Relaxed structures from a DFT study of an N vacancy near the interface of Si2N2O on Si(001)

They can include metastable forms and reference structures, such as a clean host or a free molecule. Learned potentials proposed many of the starting structures, and made any amorphous part.

A periodic cell (H8N49O25Si161, charge -1), relaxed in r2SCAN:
243
Lattice="11.5491 0 0 0 11.5491 0 -0.0578 0.2343 28.0609" pbc="T T T"
N 11.336 0.21 0.127
O 7.358 7.544 0.102
N 3.499 3.301 0.312
Si 6.556 11.473 0.701
Si 9.521 3.885 0.755
Si 1.382 0.304 0.887
Si 5.093 3.679 0.904
Si 5.888 7.659 0.884
Si 1.366 7.769 0.908
Si 9.717 0.073 0.978
Si 10.489 7.795 0.988
Si 2.093 4.001 1.134
Si 1.901 9.798 2.044
Si 5.826 1.807 2.097
Si 9.64 5.858 2.074
Si 5.96 9.654 2.124
Si 5.597 5.7 2.153
Si 9.552 2.035 2.251
Si 1.932 5.972 2.345
Si 9.764 9.658 2.252
Si 1.683 2.066 2.397
Si 7.65 5.815 3.42
Si 3.9 9.756 3.381
Si 3.817 1.923 3.475
Si 7.638 1.987 3.578
Si 11.488 5.778 3.589
Si 7.797 9.619 3.574
Si 0.098 9.737 3.621
Si 11.38 2.025 3.737
Si 3.84 5.925 3.671
Si 3.835 0.049 4.884
Si 3.836 3.883 4.868
Si 7.678 3.941 4.883
Si 7.688 7.697 4.911
Si -0.005 7.757 4.927
Si 3.876 7.889 4.915
Si 7.704 11.584 4.91
Si 11.523 0.068 5.017
Si 11.487 3.942 5.036
Si 5.752 3.938 6.244
Si 1.935 0.075 6.3
Si 5.764 0.063 6.255
Si 1.931 3.901 6.274
Si 9.55 3.937 6.326
Si 9.61 7.749 6.295
Si 1.935 7.782 6.276
Si 5.777 7.8 6.299
Si 9.584 11.599 6.333
Si 5.767 2.01 7.604
Si 1.935 5.831 7.618
Si 5.743 5.842 7.631
Si 1.91 9.7 7.649
Si 1.924 2.001 7.653
Si 9.591 1.999 7.66
Si 9.593 5.841 7.68
Si 5.766 9.722 7.654
Si 9.581 9.675 7.67
Si -0.016 2.007 9.003
Si 3.855 2.027 8.991
Si 7.666 2.009 9.01
Si 0.004 5.811 8.993
Si 3.826 5.819 9.012
Si 7.657 5.833 9.021
Si -0.016 9.698 9.011
Si 3.838 9.718 9.016
Si 7.666 9.721 9.043
Si -0.002 7.742 10.33
Si 3.829 7.759 10.329
Si -0.014 0.095 10.369
Si 3.843 0.126 10.363
Si 7.668 0.116 10.4
Si -0.007 3.906 10.408
Si 3.822 3.906 10.417
Si 7.672 3.905 10.412
Si 7.652 7.767 10.354
Si 9.614 0.112 11.729
Si 1.921 0.171 11.717
Si 5.727 7.725 11.697
Si 1.916 7.77 11.687
Si 9.609 7.751 11.651
Si 5.739 0.133 11.76
Si 1.9 3.904 11.806
Si 5.745 3.882 11.78
Si 9.61 3.896 11.774
Si 5.699 9.678 12.973
Si 9.606 9.676 12.976
Si 1.906 9.751 12.953
Si 5.762 5.816 13.102
Si 1.93 5.879 13.098
Si 9.586 5.874 13.06
Si 5.732 2.013 13.243
Si 9.65 1.98 13.191
Si 1.89 2.001 13.252
Si 7.637 9.568 14.244
Si 3.785 9.687 14.331
Si 0.001 9.837 14.288
Si 11.511 5.991 14.388
Si 3.861 5.806 14.488
Si 7.688 5.802 14.471
Si 7.723 1.945 14.558
Si -0.027 2.039 14.698
Si 3.799 1.992 14.691
Si 3.813 7.793 15.715
Si -0.002 7.997 15.659
Si 7.593 11.383 15.658
Si 0.024 4.182 15.845
Si 7.591 7.764 15.757
Si 7.846 3.92 15.898
Si 3.784 11.449 15.88
Si 3.808 4.011 16.047
Si 11.434 11.501 15.959
Si 9.575 8.224 16.889
Si 1.891 7.862 17.049
Si 5.769 10.677 16.977
Si 5.647 8.191 17.107
Si 5.892 3.726 17.161
Si 1.849 11.115 17.236
Si 9.349 11.132 17.155
Si 9.772 4.436 17.321
Si 1.829 4.633 17.301
O 9.218 1.013 18.002
N 1.753 6.297 18.013
N 1.996 9.443 17.96
N 9.137 9.601 18.065
N 6.068 2.268 18.205
H 10.081 3.371 18.303
O 1.522 3.523 18.501
Si 9.844 6.607 18.456
O 5.345 7.332 18.534
N 2.03 0.691 18.572
N 6.279 4.737 18.587
Si 5.911 0.605 18.735
N 8.351 7.157 19.155
Si 1.747 2.207 19.413
Si 5.501 5.981 19.426
Si 3.564 0.478 19.53
Si 8.739 1.48 19.455
Si 6.609 3.312 19.464
Si 8.408 8.851 19.48
Si 1.197 6.57 19.645
N 11.139 7.158 19.584
Si 1.908 9.472 19.664
N 7.327 0.549 19.864
N 3.37 2.124 19.999
N 8.201 3.054 19.956
H 8.005 6.658 19.967
N 4.105 5.191 20.063
O 6.927 9.366 20.062
O 0.358 9.737 20.146
N 2.26 7.889 20.335
O 10.015 1.16 20.423
N 2.919 10.649 20.498
Si 4.112 3.467 20.686
Si 11.026 8.473 20.694
O 5.706 3.164 20.832
N 1.317 5.343 20.796
N 0.767 2.493 20.901
O 6.369 6.307 20.858
N 9.402 8.873 20.912
Si 2.962 5.483 21.289
Si 6.047 9.511 21.427
Si 10.805 2.046 21.536
Si 7.415 0.385 21.555
N 4.828 8.35 21.639
Si 8.398 3.275 21.671
O 10.012 3.472 21.783
Si 1.302 3.9 21.77
N 3.021 3.885 21.892
Si 3.117 8.065 21.86
N 5.942 11.121 21.956
H 7.692 4.448 22.163
Si 5.919 7.121 22.182
O 0.062 8.157 22.181
Si 2.531 10.809 22.16
N 8.621 10.994 22.304
Si 8.844 9.346 22.426
N 7.984 1.78 22.482
N 3.033 6.543 22.609
N 7.138 8.559 22.581
O 1.131 11.451 22.636
N 2.618 9.287 22.905
O 3.603 11.721 22.886
N 10.732 1.354 23.14
Si 5.137 0.316 23.276
Si 9.102 0.722 23.384
N 5.17 2.024 23.375
N 0.773 4.237 23.433
H 6.041 2.527 23.494
N 5.4 6.185 23.528
H 6.852 8.802 23.537
Si 11.158 8.055 23.728
Si 0.806 1.018 23.792
N 2.168 2.086 23.926
O 7.934 6.172 23.887
N 10.537 6.507 23.95
N 9.791 9.143 23.867
Si 3.752 5.889 24.06
Si 3.84 2.543 24.298
Si 11.316 5.099 24.44
N 3.463 4.245 24.47
Si 2.231 9.366 24.573
Si 1.847 3.614 24.66
Si 6.557 5.889 24.696
Si 9.214 5.957 24.838
N 0.943 8.201 24.806
N 5.483 11.312 24.838
H 1.807 10.703 24.86
N 8.523 11.555 24.874
N 9.856 4.365 25.022
H 5.194 10.388 25.139
O 6.685 4.389 25.233
O 0.523 0.627 25.347
Si 9.206 10.029 25.252
N 3.248 6.744 25.456
O 3.496 9.273 25.652
O 6.409 7.048 25.825
N 4.103 1.997 25.949
N 0.685 5.531 25.875
Si 1.542 6.977 25.887
O 8.052 9.139 25.986
Si 5.422 0.931 26.103
N 6.861 1.91 26.15
N 9.8 1.726 26.279
N 1.59 3.186 26.32
O 8.902 6.665 26.265
O 10.394 10.462 26.269
Si 8.268 0.954 26.368
Si 10.983 0.457 26.509
Si 9.761 3.421 26.454
Si 6.902 3.56 26.643
Si 7.688 7.695 26.617
Si 3.569 7.964 26.65
Si 2.922 2.392 27.133
Si 0.805 4.397 27.262
N 8.38 3.833 27.4
N 2.003 7.716 27.375
O 5.757 4.2 27.533
O 5.447 11.622 27.485
H 10.01 8.197 27.641
N 10.79 3.977 27.686
O 4.737 8.092 27.717
O 2.394 0.966 27.757
N 8.158 0.255 27.983

A periodic cell (H8N49O25Si161, charge +1), relaxed in HSE06:
243
Lattice="11.5491 0 0 0 11.5491 0 -0.0578 0.2343 28.0609" pbc="T T T"
N 11.33 0.211 0.129
O 7.338 7.553 0.098
N 3.5 3.305 0.343
Si 6.55 11.49 0.691
Si 9.528 3.886 0.755
Si 1.372 0.314 0.883
Si 5.092 3.688 0.92
Si 5.871 7.669 0.868
Si 1.36 7.769 0.907
Si 9.715 0.082 0.967
Si 10.475 7.799 1.008
Si 2.084 4.004 1.134
Si 1.889 9.803 2.048
Si 5.826 1.816 2.117
Si 9.628 5.86 2.094
Si 5.959 9.661 2.123
Si 5.578 5.719 2.167
Si 9.547 2.035 2.26
Si 9.761 9.673 2.258
Si 1.673 2.07 2.403
Si 1.924 5.973 2.352
Si 7.638 5.816 3.44
Si 3.889 9.766 3.388
Si 3.809 1.916 3.482
Si 7.638 1.992 3.596
Si 11.482 5.775 3.6
Si 7.791 9.622 3.579
Si 0.092 9.746 3.626
Si 3.826 5.932 3.683
Si 11.373 2.035 3.752
Si 3.825 0.052 4.892
Si 3.831 3.884 4.863
Si 7.672 3.944 4.896
Si 7.681 7.703 4.913
Si 11.534 7.763 4.921
Si 3.862 7.898 4.915
Si 7.699 11.586 4.915
Si 11.515 0.073 5.022
Si 11.479 3.947 5.05
Si 5.741 3.94 6.246
Si 1.925 0.078 6.305
Si 5.756 0.067 6.257
Si 9.578 0.052 6.337
Si 1.929 3.9 6.273
Si 9.542 3.942 6.336
Si 9.603 7.749 6.297
Si 1.922 7.788 6.277
Si 5.766 7.805 6.298
Si 5.758 2.015 7.609
Si 1.932 5.831 7.618
Si 5.731 5.845 7.636
Si 1.918 2.004 7.658
Si 9.579 2.002 7.666
Si 9.584 5.844 7.691
Si 1.897 9.703 7.659
Si 5.759 9.728 7.661
Si 9.573 9.679 7.681
Si 3.845 2.03 8.995
Si 7.655 2.013 9.013
Si 11.523 2.009 9.002
Si 0.001 5.808 8.991
Si 3.819 5.823 9.015
Si 7.647 5.839 9.027
Si 3.828 9.722 9.019
Si 11.523 9.7 9.018
Si 7.655 9.727 9.05
Si -0.01 7.738 10.324
Si 3.818 7.763 10.328
Si 3.834 0.133 10.365
Si 7.657 0.124 10.405
Si 11.522 0.099 10.367
Si -0.017 3.905 10.407
Si 3.813 3.911 10.418
Si 7.66 3.908 10.413
Si 7.64 7.773 10.355
Si 9.601 7.752 11.646
Si 9.604 0.115 11.735
Si 1.908 0.17 11.719
Si 5.715 7.734 11.699
Si 1.906 7.771 11.687
Si 5.726 0.138 11.769
Si 1.888 3.906 11.814
Si 5.734 3.888 11.787
Si 9.6 3.9 11.779
Si 1.895 9.749 12.953
Si 5.687 9.683 12.977
Si 9.601 9.676 12.974
Si 5.748 5.827 13.102
Si 1.913 5.886 13.103
Si 9.571 5.88 13.059
Si 9.64 1.982 13.196
Si 1.879 2 13.255
Si 5.721 2.019 13.251
Si 7.632 9.571 14.234
Si 3.771 9.691 14.328
Si -0.008 9.843 14.286
Si 11.492 6.003 14.387
Si 3.847 5.81 14.481
Si 7.672 5.809 14.463
Si 7.715 1.949 14.555
Si 3.785 1.991 14.687
Si 11.512 2.043 14.694
Si 3.791 7.797 15.712
Si -0.016 8.01 15.665
Si 7.586 11.378 15.653
Si 0.003 4.196 15.842
Si 7.58 7.772 15.751
Si 7.824 3.931 15.893
Si 3.77 11.443 15.88
Si 3.794 4.013 16.041
Si 11.424 11.503 15.96
Si 9.556 8.235 16.897
Si 5.76 10.684 16.976
Si 1.875 7.867 17.061
Si 5.635 8.187 17.101
Si 5.876 3.731 17.172
Si 1.84 11.113 17.249
Si 9.337 11.133 17.162
Si 9.749 4.442 17.318
Si 1.81 4.635 17.307
O 9.202 1.008 18.004
N 1.74 6.299 18.007
N 1.983 9.444 17.962
N 9.127 9.602 18.058
N 6.052 2.271 18.197
H 10.048 3.368 18.287
O 1.503 3.51 18.482
Si 9.834 6.614 18.456
O 5.342 7.323 18.513
N 2.025 0.693 18.572
N 6.265 4.735 18.586
Si 5.896 0.614 18.743
N 8.343 7.165 19.147
Si 1.735 2.211 19.417
Si 5.488 5.981 19.427
Si 3.548 0.481 19.535
Si 8.724 1.479 19.458
Si 6.597 3.308 19.465
Si 8.402 8.856 19.483
Si 1.189 6.571 19.648
N 11.129 7.153 19.575
Si 1.897 9.473 19.672
N 7.306 0.558 19.864
N 8.192 3.055 19.946
N 3.358 2.128 19.993
H 7.981 6.666 19.95
N 4.095 5.19 20.057
O 6.924 9.377 20.057
O 0.347 9.727 20.145
N 2.251 7.888 20.331
O 10.001 1.163 20.42
N 2.908 10.653 20.501
Si 4.101 3.471 20.681
Si 11.016 8.466 20.693
O 5.692 3.161 20.824
N 1.315 5.342 20.791
N 0.755 2.498 20.896
O 6.353 6.318 20.851
N 9.394 8.877 20.907
Si 2.956 5.486 21.287
Si 6.046 9.516 21.428
Si 10.794 2.046 21.533
Si 7.404 0.388 21.556
N 4.822 8.36 21.635
Si 8.391 3.273 21.663
O 10.002 3.471 21.775
Si 1.295 3.9 21.772
N 3.014 3.888 21.891
Si 3.113 8.071 21.855
N 5.934 11.125 21.961
H 7.683 4.446 22.151
Si 5.906 7.127 22.179
O 0.038 8.14 22.179
Si 2.525 10.812 22.167
N 8.609 10.995 22.305
Si 8.834 9.348 22.423
N 7.98 1.779 22.475
N 3.04 6.548 22.6
N 7.13 8.559 22.573
O 1.131 11.468 22.635
N 2.6 9.285 22.9
O 3.598 11.711 22.905
N 10.726 1.356 23.135
Si 5.131 0.318 23.285
Si 9.098 0.725 23.377
N 5.162 2.025 23.384
N 0.763 4.241 23.435
H 6.03 2.531 23.483
N 5.396 6.196 23.532
H 6.842 8.804 23.526
Si 11.141 8.052 23.727
Si 0.8 1.029 23.79
N 2.16 2.099 23.933
O 7.928 6.168 23.896
N 9.779 9.147 23.864
N 10.524 6.508 23.968
Si 3.747 5.897 24.055
Si 3.831 2.551 24.299
Si 11.305 5.098 24.442
N 3.456 4.255 24.467
Si 2.209 9.363 24.567
Si 1.843 3.63 24.663
Si 6.551 5.906 24.703
N 0.926 8.197 24.803
H 1.767 10.696 24.849
Si 9.202 5.958 24.852
N 5.48 11.323 24.85
N 8.526 11.57 24.877
N 9.851 4.37 25.04
Si 9.203 10.039 25.248
H 5.165 10.411 25.158
O 0.515 0.638 25.346
O 6.679 4.418 25.267
N 3.233 6.755 25.451
O 3.466 9.282 25.657
O 6.401 7.078 25.817
N 0.688 5.522 25.871
Si 1.529 6.977 25.878
N 4.102 2.018 25.956
O 8.059 9.152 25.998
Si 5.42 0.953 26.101
N 6.862 1.925 26.163
N 9.797 1.733 26.297
N 1.6 3.197 26.33
O 8.884 6.67 26.275
O 10.385 10.471 26.272
Si 8.266 0.964 26.369
Si 10.976 0.461 26.504
Si 9.761 3.426 26.466
Si 7.679 7.71 26.612
Si 3.546 7.972 26.645
Si 6.907 3.573 26.657
Si 2.924 2.404 27.14
Si 0.805 4.401 27.256
N 8.386 3.836 27.422
N 1.981 7.713 27.376
O 5.437 11.652 27.491
O 5.775 4.204 27.57
N 10.795 3.981 27.699
O 4.703 8.09 27.727
H 10.003 8.181 27.659
O 2.394 0.985 27.777
N 8.149 0.27 27.996

A periodic cell (H8N49O25Si161, net moment 1 μB), relaxed in HSE06:
243
Lattice="11.5491 0 0 0 11.5491 0 -0.0578 0.2343 28.0609" pbc="T T T"
N 11.337 0.211 0.139
O 7.347 7.526 0.091
N 3.509 3.305 0.349
Si 9.52 3.9 0.736
Si 6.552 11.487 0.675
Si 1.379 0.32 0.882
Si 5.094 3.68 0.942
Si 5.881 7.659 0.851
Si 1.372 7.77 0.899
Si 9.717 0.088 0.962
Si 10.483 7.805 1.006
Si 2.09 4.007 1.129
Si 1.894 9.805 2.046
Si 5.821 1.802 2.125
Si 9.628 5.866 2.088
Si 5.964 9.655 2.109
Si 9.541 2.046 2.249
Si 5.576 5.722 2.171
Si 9.766 9.678 2.255
Si 1.675 2.076 2.402
Si 1.927 5.975 2.35
Si 7.638 5.82 3.438
Si 3.896 9.764 3.383
Si 3.806 1.913 3.488
Si 7.638 1.991 3.594
Si 11.482 5.777 3.595
Si 7.792 9.623 3.573
Si 0.096 9.749 3.624
Si 11.369 2.04 3.744
Si 3.825 5.936 3.686
Si 3.824 0.048 4.894
Si 3.831 3.886 4.865
Si 7.671 3.945 4.893
Si 7.682 7.706 4.911
Si 11.535 7.765 4.918
Si 3.861 7.901 4.917
Si 7.701 11.585 4.914
Si 11.515 0.078 5.018
Si 11.479 3.95 5.047
Si 5.742 3.942 6.246
Si 1.924 0.078 6.305
Si 5.757 0.067 6.257
Si 9.579 0.053 6.337
Si 1.927 3.902 6.274
Si 9.541 3.944 6.334
Si 1.921 7.791 6.279
Si 5.767 7.807 6.298
Si 9.603 7.752 6.297
Si 5.758 2.017 7.609
Si 1.93 5.833 7.62
Si 5.731 5.847 7.637
Si 1.917 2.006 7.658
Si 9.578 2.004 7.666
Si 9.582 5.846 7.691
Si 1.894 9.706 7.662
Si 5.759 9.73 7.663
Si 9.573 9.681 7.683
Si 3.845 2.033 8.995
Si 7.654 2.016 9.015
Si 11.522 2.011 9.002
Si -0.002 5.81 8.994
Si 3.818 5.825 9.016
Si 7.645 5.841 9.03
Si 3.827 9.725 9.02
Si 11.521 9.702 9.023
Si 7.654 9.73 9.053
Si -0.014 7.739 10.328
Si 3.817 7.765 10.331
Si 3.834 0.136 10.367
Si 7.655 0.127 10.408
Si 11.52 0.103 10.371
Si -0.02 3.906 10.41
Si 3.813 3.912 10.421
Si 7.657 3.91 10.416
Si 7.637 7.775 10.358
Si 9.601 0.119 11.739
Si 1.908 0.173 11.721
Si 5.713 7.737 11.705
Si 1.904 7.772 11.688
Si 9.597 7.755 11.651
Si 5.724 0.141 11.775
Si 1.886 3.906 11.816
Si 5.731 3.89 11.794
Si 9.597 3.901 11.783
Si 5.685 9.687 12.984
Si 9.595 9.68 12.979
Si 1.892 9.752 12.952
Si 5.744 5.829 13.11
Si 1.912 5.886 13.105
Si 9.567 5.882 13.062
Si 9.633 1.985 13.203
Si 1.879 2.002 13.26
Si 5.719 2.021 13.261
Si 7.628 9.576 14.245
Si 3.765 9.696 14.331
Si -0.01 9.845 14.285
Si 11.49 6.006 14.387
Si 3.842 5.814 14.49
Si 7.67 5.81 14.469
Si 7.711 1.948 14.571
Si 3.783 1.995 14.698
Si 11.509 2.044 14.696
Si 3.788 7.805 15.717
Si -0.015 8.013 15.663
Si 7.574 11.376 15.674
Si 0.001 4.198 15.841
Si 7.584 7.772 15.756
Si 7.818 3.935 15.905
Si 3.76 11.444 15.887
Si 11.412 11.503 15.959
Si 3.794 4.02 16.056
Si 9.563 8.225 16.903
Si 5.742 10.681 16.993
Si 1.87 7.877 17.068
Si 5.637 8.184 17.101
Si 5.875 3.737 17.199
Si 9.333 11.116 17.177
Si 9.752 4.437 17.321
Si 1.802 4.648 17.312
Si 1.823 11.122 17.255
O 9.213 0.988 18.017
N 1.734 6.309 18.005
N 1.962 9.457 17.967
N 9.142 9.583 18.06
N 6.053 2.266 18.2
H 10.045 3.346 18.271
O 1.477 3.519 18.475
Si 9.85 6.604 18.462
O 5.337 7.313 18.494
N 1.996 0.706 18.571
N 6.27 4.737 18.609
Si 5.871 0.602 18.764
N 8.354 7.139 19.128
Si 1.714 2.225 19.42
Si 3.53 0.499 19.528
Si 8.719 1.45 19.474
Si 6.6 3.298 19.474
Si 5.51 6.003 19.462
Si 8.404 8.827 19.499
N 11.13 7.156 19.579
Si 1.191 6.586 19.656
Si 1.867 9.482 19.682
N 7.301 0.527 19.859
N 8.191 3.03 19.947
H 7.981 6.646 19.932
N 3.34 2.15 19.978
O 6.942 9.311 20.038
N 4.107 5.199 20.063
O 0.32 9.729 20.154
N 2.24 7.903 20.325
O 10.006 1.153 20.428
N 2.87 10.679 20.509
Si 4.1 3.482 20.675
Si 10.992 8.465 20.716
O 5.684 3.146 20.822
N 1.327 5.346 20.782
O 6.361 6.398 20.848
Si 5.553 9.799 20.797
N 0.743 2.511 20.9
N 9.374 8.855 20.925
Si 2.968 5.497 21.293
Si 10.783 2.047 21.545
Si 7.388 0.321 21.562
N 4.804 8.424 21.554
Si 8.372 3.242 21.67
O 9.982 3.465 21.784
Si 1.3 3.911 21.769
Si 3.129 8.083 21.846
N 3.017 3.894 21.889
N 5.901 11.115 21.919
H 7.644 4.41 22.139
Si 5.991 7.32 22.163
O 0.041 8.121 22.185
Si 2.505 10.82 22.185
N 8.593 10.952 22.32
Si 8.727 9.275 22.447
N 7.973 1.741 22.463
N 3.024 6.565 22.596
O 1.117 11.481 22.649
N 7.258 8.376 22.743
N 2.582 9.287 22.897
O 3.583 11.711 22.92
N 10.717 1.358 23.146
Si 5.135 0.301 23.247
Si 9.09 0.688 23.362
N 5.159 2.016 23.377
H 6.029 2.523 23.439
N 0.778 4.257 23.43
N 5.402 6.284 23.492
Si 11.128 8.06 23.733
H 6.94 8.656 23.67
Si 0.795 1.046 23.798
N 2.162 2.114 23.935
O 7.95 6.004 23.91
N 9.792 9.16 23.869
Si 3.781 5.929 24.029
N 10.525 6.507 23.981
Si 3.842 2.563 24.286
Si 11.323 5.107 24.44
N 3.475 4.275 24.454
Si 2.201 9.365 24.564
Si 1.864 3.652 24.656
Si 6.534 5.904 24.66
N 0.924 8.196 24.809
H 1.75 10.694 24.848
N 5.504 11.338 24.823
Si 9.216 5.927 24.865
N 8.543 11.564 24.891
N 9.894 4.35 25.049
H 5.309 10.392 25.12
Si 9.224 10.03 25.247
O 6.558 4.418 25.275
O 0.525 0.658 25.36
N 3.244 6.763 25.444
O 3.456 9.296 25.661
O 6.437 7.077 25.791
N 4.113 2.025 25.95
N 0.702 5.527 25.875
Si 1.542 6.982 25.87
O 8.088 9.156 26.034
Si 5.431 0.956 26.074
N 6.873 1.932 26.163
N 9.804 1.726 26.325
N 1.619 3.21 26.327
O 8.911 6.666 26.278
O 10.402 10.469 26.285
Si 8.272 0.962 26.363
Si 10.983 0.456 26.508
Si 9.78 3.417 26.466
Si 6.897 3.585 26.642
Si 7.699 7.7 26.6
Si 3.555 7.98 26.63
Si 2.937 2.409 27.131
Si 0.812 4.406 27.251
N 8.392 3.856 27.392
N 1.994 7.711 27.377
O 5.448 11.654 27.472
O 5.811 4.199 27.622
N 10.806 3.976 27.71
O 4.715 8.092 27.715
H 10.013 8.185 27.66
O 2.403 0.994 27.782
N 8.151 0.27 27.999

A periodic cell (H8N49O25Si161, charge -1), relaxed in HSE06:
243
Lattice="11.5491 0 0 0 11.5491 0 -0.0578 0.2343 28.0609" pbc="T T T"
N 11.333 0.212 0.148
O 7.327 7.529 0.069
N 3.502 3.296 0.383
Si 9.508 3.931 0.74
Si 6.553 11.515 0.72
Si 5.875 7.659 0.849
Si 1.372 0.3 0.897
Si 1.34 7.73 0.921
Si 9.711 0.101 0.968
Si 5.09 3.688 0.953
Si 10.461 7.804 1.017
Si 2.078 4 1.145
Si 1.887 9.78 2.044
Si 9.617 5.874 2.111
Si 5.962 9.655 2.112
Si 5.832 1.824 2.154
Si 9.544 2.064 2.247
Si 5.574 5.728 2.181
Si 9.759 9.686 2.258
Si 1.67 2.064 2.413
Si 1.911 5.957 2.38
Si 3.892 9.757 3.382
Si 3.806 1.917 3.495
Si 7.631 5.823 3.453
Si 7.652 2.005 3.609
Si 11.469 5.769 3.619
Si 7.789 9.623 3.575
Si 0.091 9.739 3.625
Si 3.822 5.935 3.695
Si 11.365 2.039 3.752
Si 3.827 0.045 4.888
Si 3.832 3.885 4.872
Si 7.68 3.952 4.908
Si 7.684 7.71 4.917
Si 11.533 7.762 4.929
Si 3.861 7.9 4.922
Si 7.706 11.587 4.911
Si 11.515 0.071 5.018
Si 11.477 3.942 5.064
Si 5.762 0.065 6.249
Si 5.746 3.939 6.248
Si 1.928 0.076 6.299
Si 1.931 3.901 6.281
Si 1.923 7.79 6.284
Si 5.769 7.806 6.3
Si 9.603 7.751 6.303
Si 9.58 11.597 6.337
Si 9.544 3.945 6.353
Si 5.77 2.011 7.602
Si 1.937 5.832 7.627
Si 5.738 5.844 7.634
Si 1.928 1.999 7.656
Si 9.581 1.996 7.669
Si 9.589 5.85 7.703
Si 1.903 9.708 7.66
Si 5.767 9.73 7.657
Si 9.576 9.679 7.684
Si -0.018 2.003 8.995
Si 3.862 2.022 8.985
Si 7.658 2.008 9.017
Si 0.007 5.814 9.001
Si 3.832 5.821 9.015
Si 7.647 5.84 9.031
Si 3.84 9.723 9.015
Si 11.529 9.708 9.015
Si 7.658 9.726 9.052
Si 0.003 7.753 10.322
Si 3.833 7.764 10.324
Si -0.015 0.102 10.37
Si 3.858 0.131 10.362
Si 7.664 0.119 10.408
Si -0.006 3.895 10.399
Si 3.838 3.901 10.406
Si 7.67 3.907 10.414
Si 7.627 7.774 10.359
Si 9.6 7.761 11.621
Si 9.612 0.118 11.736
Si 1.932 0.163 11.705
Si 5.71 7.75 11.725
Si 1.925 7.786 11.677
Si 5.742 0.123 11.782
Si 1.911 3.887 11.785
Si 5.749 3.885 11.793
Si 9.614 3.887 11.775
Si 1.931 5.872 13.048
Si 9.602 5.887 13.02
Si 5.655 9.692 13.029
Si 9.589 9.672 12.959
Si 1.947 9.758 12.955
Si 5.744 5.825 13.109
Si 1.921 1.991 13.234
Si 9.648 1.976 13.214
Si 5.747 2.01 13.253
Si 7.63 9.587 14.246
Si 0.006 9.818 14.216
Si -0.017 5.976 14.341
Si 7.71 5.827 14.411
Si 3.76 9.815 14.431
Si 3.816 5.831 14.467
Si 7.724 1.939 14.6
Si 0.006 2.003 14.665
Si 3.823 2.003 14.688
Si 0.098 7.983 15.591
Si 3.793 7.826 15.679
Si 7.653 7.759 15.73
Si 7.606 11.357 15.725
Si 0.053 4.161 15.784
Si 7.895 3.987 15.862
Si 11.482 11.447 15.89
Si 3.794 4.049 16.065
Si 3.743 11.611 16.134
Si 9.704 8.114 16.816
Si 5.668 8.159 17.016
Si 5.742 10.641 16.999
Si 5.943 4.005 17.129
Si 1.923 7.894 17.097
Si 9.453 11.041 17.113
Si 9.834 4.369 17.289
Si 1.779 4.639 17.33
Si 1.737 11.155 17.405
O 9.214 0.834 18.04
Si 4.207 1.926 17.977
N 5.864 2.447 18.03
N 1.746 6.309 17.998
N 1.986 9.444 18.036
N 9.408 9.483 17.957
H 10.03 3.217 18.187
Si 9.985 6.52 18.426
O 5.341 7.319 18.421
O 1.338 3.535 18.456
N 1.41 0.677 18.619
N 6.368 4.819 18.645
N 8.5 7.046 19.088
Si 6.298 10.657 19.243
Si 1.66 2.136 19.32
Si 6.567 3.259 19.377
Si 8.615 8.742 19.351
Si 8.708 1.251 19.496
N 3.427 2.361 19.456
Si 5.555 6.08 19.459
O 7.103 9.245 19.478
N 11.19 7.168 19.577
Si 1.234 6.571 19.66
Si 1.96 9.476 19.756
N 8.123 2.836 19.857
H 8.125 6.594 19.913
N 7.364 0.285 19.954
N 4.153 5.278 20.06
O 0.43 9.737 20.284
N 2.253 7.853 20.36
O 10.011 1.066 20.455
Si 4.095 3.533 20.496
O 5.651 3.108 20.725
Si 11.053 8.462 20.735
N 3.051 10.468 20.749
N 1.359 5.312 20.763
O 6.357 6.566 20.829
N 0.8 2.459 20.894
N 9.417 8.882 20.888
Si 4.801 10.148 20.948
Si 2.994 5.483 21.288
Si 10.811 2.014 21.495
Si 8.35 3.176 21.559
N 4.685 8.534 21.642
Si 7.288 0.285 21.661
O 9.959 3.419 21.657
Si 1.338 3.864 21.724
N 3.065 3.824 21.794
Si 3.028 8.067 21.927
H 7.644 4.392 21.95
N 5.728 11.213 22.02
Si 5.936 7.46 22.137
O 0.029 8.058 22.215
Si 2.455 10.751 22.341
Si 8.733 9.284 22.414
N 8.515 10.946 22.408
N 7.922 1.744 22.462
N 2.973 6.52 22.619
N 7.212 8.49 22.681
O 1.09 11.512 22.672
N 2.437 9.207 23.04
N 10.693 1.392 23.136
H 5.92 2.553 23.254
O 3.499 11.548 23.252
Si 5.052 0.323 23.411
Si 9.07 0.721 23.366
N 5.087 2.022 23.447
N 0.766 4.241 23.37
H 6.756 9.086 23.372
N 5.376 6.347 23.463
Si 0.771 1.103 23.804
Si 11.095 8.035 23.754
O 7.933 6.035 23.866
N 9.787 9.161 23.858
N 2.13 2.169 23.959
Si 3.775 5.954 24.03
N 10.492 6.481 23.966
Si 3.79 2.612 24.326
Si 11.28 5.064 24.361
N 3.442 4.314 24.466
Si 6.516 5.972 24.619
Si 1.817 3.726 24.697
Si 2.072 9.341 24.69
Si 9.181 5.917 24.844
N 0.821 8.143 24.911
H 1.529 10.639 24.94
N 5.547 11.351 24.947
N 8.555 11.607 24.916
N 9.856 4.336 25.027
Si 9.226 10.055 25.234
O 6.549 4.497 25.284
H 5.225 10.447 25.267
O 0.499 0.722 25.368
N 3.231 6.799 25.439
N 0.766 5.403 25.771
O 6.421 7.142 25.755
O 3.322 9.338 25.798
Si 1.525 6.914 25.87
N 4.097 2.055 25.982
Si 5.432 1.018 26.137
O 8.114 9.186 26.056
N 6.874 1.985 26.192
O 8.882 6.669 26.253
O 10.412 10.489 26.273
Si 8.261 0.991 26.383
N 9.791 1.756 26.379
N 1.615 3.168 26.366
Si 10.971 0.479 26.516
Si 9.757 3.446 26.471
Si 6.885 3.646 26.639
Si 7.689 7.728 26.575
Si 3.501 7.968 26.673
Si 2.927 2.391 27.168
Si 0.811 4.376 27.254
N 8.378 3.909 27.4
N 1.956 7.594 27.412
O 5.787 4.231 27.627
O 5.417 11.745 27.552
N 10.787 4.035 27.701
O 4.677 8.078 27.742
H 9.999 8.162 27.666
O 2.413 0.967 27.814
N 8.138 0.286 28.017
